Simulation summary

compound & symmetry & case & method & remark & result \\
\hline
monoclinic ZrO2 & P21/c & Ge on Zr's site next to Si on Zr's site, charge +1, spin 1/2, about C1 symmetry, nucleus: Zr with 7 O at 2.04 to 2.27 Å, 2.25 Å from the atom with the most spin & PBEsol on HSE06 geometries & the sign means little, as η is near 1 & ⁹¹Zr nuclear quadrupole coupling constant (NQCC) 18.6 MHz \\
hafnium zirconate & #7 & La–Y defect pair (LaHf–YZr), polar orthorhombic phase, Hf and Zr in alternate (001) planes, charge -1, spin 1/2, about C1 symmetry, nucleus: Zr with 7 O at 2.04 to 2.22 Å, 3.19 Å from the atom with the most spin & HSE06 hybrid DFT & this charge is never the stable one; the defect's images may have set the spin's place & ⁹¹Zr nuclear quadrupole coupling constant (NQCC) 19.0 MHz; quadrupole asymmetry parameter 0.55; net spin within the atom's Voronoi cell -0.006 electrons; atomic s spin population ρ_s (PAW sphere) -0.001 electrons; d-orbital spin population in the atom's PAW sphere -0.005 electrons \\